First-principles data

crystal, symmetry, theory, remark, result
Ho3CsTe5, No. 62, r2SCAN+rVV10, -, density ρ 6.34 g/cm^3; energy relative to competing phases -5 meV per atom
Ni2NbAl, Fm-3m, DFT (r2SCAN), -, heat of formation -0.45 eV per atom
C14 Laves phase Tc2Sc, No. 194, DFT (r2SCAN), -, compression modulus 202 GPa
NiSr2H6, No. 139, DFT (r2SCAN), -, heat of formation -0.52 eV per atom
Hf2LaCsO6, No. 65, DFT (r2SCAN), -, density ρ 8.43 g/cm^3; energy relative to competing phases 18 meV per atom; atomization energy per atom 6.92 eV per atom
FeO(OH), P21/c, r2SCAN+U, -, shear modulus 102 GPa; E 256 GPa
Cr5InTe8, No. 12, DFT (PBE), -, magnetization M 0.22 μB per atom
Sr11Os4O24, I41/a, r2SCAN+rVV10, the magnetic order is undecided, magnetization M 0.05 μB per atom